When a (112̄0) slab of hexagonal TaSnS₂ [No. 194] (8.2 Å thick film) is calculated with r2SCAN+rVV10, the electronic density of states near the Fermi level (within about 0.2 eV) is 0.344 states/eV per atom.

When a (112̄0) slab of rhombohedral AgInGe₂O₆ [No. 148] (7.8 Å thick film) is calculated with AM05, the calculated band gap Eg is 1.04 eV.

When cubic Cs₄SnTe₄ [No. 215] is calculated with GGA-PBEsol, the electron effective mass is 1.05 m₀.

When the (100) surface of θ-Al2O3 [C2/m] (11.6 Å film) is calculated with r2SCAN+D3(BJ)-ATM, the ionization energy is 7.24 eV.

When a (100) slab of monoclinic WCrSi₄ [No. 12] (11.5 Å thick film) is calculated with GGA-PBEsol (remark: doubtful), the average nearest-neighbor distance ⟨dNN⟩ is 2.490 Å, the separation of the film's two opposite outermost atomic planes is 10.04 Å and the shortest interatomic contact is 2.451 Å.

We ran GGA-PBEsol on a (100) slab of monoclinic Sr₂MgB₂S₆ [No. 12] (14.5 Å thick film) and found that its ionization energy is 4.45 eV.

When a (110) slab of tetragonal TiTaRu₂ [No. 123] (8.7 Å thick film) is calculated with AM05 (remark: doubtful: it includes the strain energy of another functional's geometry), the surface energy σ is 2.68 J/m2.

We ran r2SCAN meta-GGA on a (100) slab of Z phase (NbCrN) (7.5 Å thick film) (remark: doubtful: it includes the strain energy of another functional's geometry) and found that its surface energy σ is 2.86 J/m2.